First-principles data

[harmonic transition-state theory on RPBE//rev-vdW-DF2] the reaction B2* → 2 B* on Al/Co-terminated CoAl(110) (remark: the saddle has no imaginary mode on a rigid slab): log10(k_rev/s⁻¹) at 300 °C, per site at unit coverages = 3.5
[PBE0-D3(BJ)//ωB97X-D3(BJ)] gaseous NbMe4⁻, triplet, anion of: tetramethylniobium (remark: the singlet is spin-contaminated, so the true gap is probably about twice this): singlet–triplet electronic energy gap (E_S − E_T) = 0.36 eV
[transition-state theory on HSE06-D3(BJ)//r²SCAN+rVV10] amorphous SiO2 with 4.1 OH/nm², reaction O-H* + Mo(C6H6)2 → O-Mo(C6H6)(C6H6·H)* at a full inhibitor layer of bis(dimethylamino)dimethylsilane (bound by SiMe2(NMe2)2 + H* → SiC4H12N* + C2H7N; 2.1 per nm²), less one molecule per cell,, 1.45 nm² surface unit cell, gas-phase pressure of 10 Pa (remark: not checked against measurements; a spectator ligand has slipped on or left its metal; a structure isn't fully relaxed; one patch of a glass that a learned potential made; the reference layer relaxed to a lower form; the slab has a lower form; with estimated vibrations): base-10 logarithm of the per-site forward rate in s⁻¹ at 250 °C, assuming no reverse reaction = -13.4
[RPBE//rev-vdW-DF2] CH2NH2* → CH2NH* + H* on the Al-terminated θ-CuAl2(001) surface: E_a from the adsorbed reactant = 1.05 eV
[PBEsol on HSE06 geometries] α-Al2O3 [R-3c, rhombohedral], N_O–C_O center, net charge +1, spin quantum number 1, approx. C1 local symmetry (remark: such values missed their lab check; the ground state is unsure; not corrected for spin contamination; values under 150 MHz may be the supercell's): D_SS = 11592 MHz, magnitude of the zero-field splitting parameter E (spin-spin contribution only) = 77 MHz
[HSE06 ΔSCF on r²SCAN geometries] alpha-quartz GeO2 [P3121], vacancy of Ge next to interstitial H, charge -1, atom: O with 1 Ge at 1.68 Å, 1.6 Å from the defect (remark: such values missed their lab check): binding-energy shift of the O 1s photoemission peak from its position in the defect-free material = -3.36 eV
[DFT-r2SCAN] cubic Sc2O3, point defect F_i (remark: the guest may have taken a host atom's site; this charge state isn't settled): Bader charge of the F atom in charge state +3 = -0.83 e, Bader charge of the F atom in charge state +1 = -0.83 e
[DFT-r2SCAN] a-Ga2O3, 12 non-hydroxyl O atoms (those within 4 Å of the defect) at interstitial H (charge +1; as a hydroxyl; nearest metals Ga at 2.3 Å, Ga at 2.3 Å, Ga at 2.8 Å, Ga at 2.8 Å and Ga at 3.2 Å) (remark: not checked against measurements; a learned potential made the glass; without the cell's charged background, about 0.2 eV higher per unit of positive charge): mean O 1s ΔBE (initial state, same atoms, defective minus defect-free) = 0.12 eV
[transition-state theory on rev-vdW-DF2//r²SCAN+rVV10 (no better than guessing on published processes)] bare Cu(111) versus amorphous TiO2 with 4.1 OH per nm², initial uptake of tetrakis(tert-butoxo)hafnium with no inhibitor, precursor at 10 Pa (remark: this method missed its lab check on sticking probabilities; first steps on ideal surfaces, not a film's selectivity; one patch of a glass that a learned potential made; the limits are for a further step that takes 1 s or no time; this approach missed its lab check on selectivity; uptake on TiO2 may be too high): lower limit of log10 of the uptake-rate ratio Cu(111)/TiO2 at 250 °C = -7.8, lower limit of log10 of the uptake-rate ratio Cu(111)/TiO2 at 350 °C = -9.7, upper bound on log10 of the uptake-rate ratio, Cu(111) to TiO2, at 250 °C = -4.9, upper bound on log10 of the uptake-rate ratio, Cu(111) to TiO2, at 350 °C = -5.4
[DFT (LDA)] tetragonal (P42/nmc) phase of ZrO2 doped with Ga on 6.25% of cation sites, with 1.56% of the O sites vacant for charge compensation, in-plane lattice fixed to the polar phase's (111) plane at -3% biaxial strain, most stable orientation of this phase, one Zr30Ga2O63 special quasirandom structure (remark: not checked against measurements): shortest pseudocubic lattice parameter = 5.004 Å, second-longest pseudocubic lattice parameter = 5.014 Å, maximum pseudocubic lattice parameter = 5.131 Å
[r²SCAN-D4//ωB97X-D3(BJ)] the gas-phase ion-pair formation e⁻ + YCl3(OH2) → YCl3⁻ + H2O⁺ + e⁻ (remark: not checked against measurements): minimum energy thermochemically required for the reaction at 0 K = 11.94 eV
[r²SCAN+rVV10] unsupported (101) nanosheet comprising 4 cationic layers of t-ZrO2 (P42/nmc), Miller indices referred to a 3.6 × 3.6 × 5.2 Å cell, clean surface (remark: not checked against measurements): longitudinal surface stress along the 7.19 Å edge of the surface cell (negative if compressive) = 5.39 N/m, tension-positive surface stress at right angles to the cell's 7.19 Å side = 4.49 N/m, absolute in-plane shear surface stress parallel to the 7.19 Å cell edge = 0.08 N/m
[DFT-PBEsol] RhAl [Pm-3m], randomly placed Al vacancies, 2.8 per 100 lattice sites, or 6% of the Al sites: root-mean-square displacement of atoms from their ideal lattice positions = 0.03 Å, largest principal strain against the perfect crystal at equal volume (in any cell, uncertain by up to 2 points) = 0.1 %
[B2GP-PLYP-D3(BJ)//ωB97X-D3(BJ)] gas-phase ion-pair formation e⁻ + BCl2(OMe) → BCl(OMe)⁺ + Cl⁻ + e⁻ (remark: not checked against measurements): minimum energy thermochemically required for the reaction at 0 K = 8.07 eV
[RPBE//rev-vdW-DF2] the reaction SiBr4* → SiBr3* + Br* on Si-terminated hexagonal MoSi2(10-11) (remark: the surface itself rearranges; the reactant is unbound in this method, so this means little): E_a from the adsorbed reactant = 0.84 eV
[harmonic transition-state theory on r²SCAN+rVV10//rev-vdW-DF2] ring cleavage of surface-bound cyclo[CCCH2CHCCCHCH2] to give the open-chain species CCHCH2CCCH2CHC* on Rh(211) (remark: the same calculation in rev-vdW-DF2 missed its lab check on barriers; the slab's lower magnetic state isn't used): base-10 logarithm of the forward reaction rate constant in s⁻¹ at 200 °C = 4.1, base-10 logarithm of the forward reaction rate constant in s⁻¹ at 300 °C = 5.7, base-10 logarithm of the forward reaction rate constant in s⁻¹ at 400 °C = 6.9, log10(k_rev/s⁻¹) at 300 °C = 0.5
[r²SCAN+rVV10] half-monolayer (2×1) phase of O in triply coordinated sites on Mo(110), C atom (bonded to H, 2 C and Hf; one of 5 alike) of intact adsorbed HfCp(NMe2)3, adsorbed at an areal density of 0.89/nm² (remark: at best metastable, as a reacted form is lower): carbon–hydrogen bond length = 1.08 Å, shortest C–C bond length = 1.41 Å, length of the longest carbon–carbon bond = 1.42 Å, carbon–hafnium bond length = 2.55 Å, height h above the top non-H atom of the adsorbate-free slab = 4.1 Å
[optB88-vdW//r²SCAN+rVV10] bare Pt(111), reaction BuSH → C4H9S* + H* (by C-H scission; BuSH = butanethiol), 1.07 nm² cell (remark: r2SCAN+rVV10 missed its lab check on barriers; its electronic state is in doubt): activation barrier relative to the adsorbed state = 1.04 eV, energy of the transition state with respect to the separated reactants = -0.69 eV
[rev-vdW-DF2] gaseous TaC13H31O5 in the saturated vapor over solid Ta2(OiPr)8(OMe)2, P-1 molecular crystal with 1 formula unit in the primitive unit cell (remark: this method missed its lab check on differences between like compounds; melting and decomposition are ignored; this method overstates metal-organics' vapor pressures, on average over tenfold; a very soft mode may overstate the entropy and pressure; this functional's sublimation energies depend on the pseudopotentials): mol. frac. at temp. where VP is 1 Torr = 0.99
[PBEsol + transition-state theory with r²SCAN vibrations] Rh adatom on the Si-terminated RhSi(011) surface (MnP structure), non-reconstructed surface, lowest-γ termination (remark: the same calculation in r2SCAN missed its lab check on pure metals' adatoms): log10 of the single-defect diffusivity transverse to [100] in cm² s⁻¹ at 300 °C = -13.2, decimal logarithm of the thickness-weighted surface mass diffusivity δD in cm³/s at 100 °C, across [100], in the stoichiometric crystal = -45.4, decimal logarithm of the thickness-weighted surface mass diffusivity δD in cm³/s at 300 °C, across [100], in the stoichiometric crystal = -32.8, decimal logarithm of the thickness-weighted surface mass diffusivity δD in cm³/s at 400 °C, across [100], in the stoichiometric crystal = -29.3
[scalar-relativistic r²SCAN] helium–magnesium neutral-atom pair in isolation, energetically lowest electronic state obtained: HOMO energy at 2 Å = -4.31 eV, HOMO energy at 2.2 Å = -4.43 eV, HOMO energy at 2.4 Å = -4.53 eV, HOMO energy at 2.6 Å = -4.61 eV, HOMO energy at 2.8 Å = -4.67 eV, HOMO energy at 3 Å = -4.72 eV
[PBE0-D3(BJ)] gaseous [La(SiMe3)3]2: dipole moment = 0.42 D, E_HOMO = -4.83 eV, calculated frontier orbital energy gap = 3.32 eV, ZPE = 1740.7 kJ mol⁻¹, standard molar entropy at 298 K = 1231 J/(mol K), harmonic frequency of the mode with the highest IR intensity = 844 cm-1
[DFT-HSE06] interstitial O2 in low-density a-InGaZnO4 (5.24 g/cm³), void-adjacent site whose q = 0 configuration is triplet O2 with neither O metal-bound (remark: a learned potential made the glass; not checked against measurements, and a related check on crystals missed; one site in one model): (0/2−) defect level below the bottom of the conduction band = 0.21 eV, (0/−) defect level below the bottom of the conduction band = -0.27 eV, (−/2−) defect level below the bottom of the conduction band = 0.68 eV
[DFT-PBEsol] Mg at the Σ5 (210)[001] symmetric tilt grain boundary in fcc Cu, 1.17 solute atoms per nm² (remark: the same calculation in r2SCAN missed its lab check): most negative segregation energy among the sites, from the most stable site in bulk Cu (negative = attractive) = -0.60 eV
[transition-state theory on RPBE//r²SCAN+rVV10] clean Si(001) 2×1, reaction AsH3(g) → AsH2* + H* (dissociative adsorption; AsH2 goes to the Si atom and H to the Sn atom) at the two atoms of one dimer (bare Si and bare Sn), lateral cell area of 2.36 nm² (remark: r2SCAN+rVV10 missed its lab check on barriers; a lower path may exist): base-10 logarithm of the rate constant (s⁻¹) at 800 °C, with the adsorbed state as the initial state = 8.8, base-10 logarithm of the rate constant (s⁻¹) at 1000 °C, with the adsorbed state as the initial state = 9.4
[r²SCAN+rVV10] amorphous Si:H at 10 at.% H concentration (cell composition H12Si108), one H2O molecule, saddle-point configuration at the limiting constriction of one cell, centered 0.65 Å from the nearest atom of the unperturbed glass matrix, minimum contact distance 1.57 Å (H to H) (remark: a learned potential made the glass; for the intact gas, which may also react with the glass; what the saddle joins is unconfirmed): ω_harm of the guest (highest mode, fixed host) = 3250 cm-1, 2nd highest harmonic normal-mode frequency of the gas species with the glass network fixed = 3140 cm-1, rigid-host harmonic frequency ω of guest mode 3 (in descending order of frequency) = 1490 cm-1, 4th largest harmonic wavenumber of the guest species with the host immobilized = 750 cm-1, 5th largest harmonic wavenumber of the guest species with the host immobilized = 580 cm-1, 6th largest harmonic wavenumber of the guest species with the host immobilized = 460 cm-1
[scalar-relativistic r²SCAN] cobalt–tantalum neutral-atom pair in isolation, μ < 0 if Ta is δ−, lowest-energy electronic solution found: electric dipole moment μ(r = 0.3 Å) = -0.41 D, electric dipole moment μ(r = 0.35 Å) = 0.62 D, electric dipole moment μ(r = 0.4 Å) = -1.05 D, electric dipole moment μ(r = 0.45 Å) = -0.17 D, electric dipole moment μ(r = 0.5 Å) = -0.08 D, electric dipole moment μ(r = 0.6 Å) = 4.42 D
[DD-PBE0 on HSE06 geometries] bixbyite In2O3, point defect O_i, charge +1, spin 1/2, about C1 symmetry, nucleus: In with 6 O at 2.08 to 2.26 Å, 2.18 Å from the atom with the most spin (remark: the isotropic part lacks core polarization): A_iso(¹¹⁵In) = -36.4 MHz, anisotropic ¹¹⁵In hyperfine interaction constant b (A∥ = a + 2b) = -0.99 MHz
[r²SCAN + Boltzmann transport with a constant mean free path] anti-Th3P4-type La4Sb3, r2SCAN-relaxed structure (remark: not checked against measurements; without dispersion, so weakly bound layers or chains may lie too far apart): relative resistivity change in a transverse magnetic field (orbital effect, averaged over three axes, B times mean free path of 100 T nm) = 2.4 %, relative resistivity change in a transverse magnetic field (orbital effect, averaged over three axes, B times mean free path of 1000 T nm) = 62 %, ordinary (orbital) longitudinal magnetoresistance averaged over three axes at a field–mean-free-path product of 100 T nm = 1.3 %, ordinary (orbital) longitudinal magnetoresistance averaged over three axes at a field–mean-free-path product of 1000 T nm = 12 %
[ωB97X-D3(BJ)] gaseous W(SiCl3)F5: dipole moment = 0.58 D
[RPBE//rev-vdW-DF2] an adlayer of Al(CH3) on Ir(111), 1.03 nm² cell (remark: not checked against measurements; at best metastable in rev-vdW-DF2; a forced packing, past saturation): mean formation energy per adsorbate at 12.6 per nm², against Al(s), CH4(g) and H2(g) = 0.59 eV
[HSE06 on r²SCAN+rVV10 geometries] germanium-doped rocksalt GaN, dopant site fraction 12.5%, compensating cation-vacancy site fraction 4.17%, cell and ions relaxed to zero stress, single Ga40Ge6N48 SQS cell (remark: not checked against measurements): VBM position with the wurtzite VBM as zero, anion-aligned = -0.90 eV, ΔCBM vs. wurtzite, anion alignment = -1.00 eV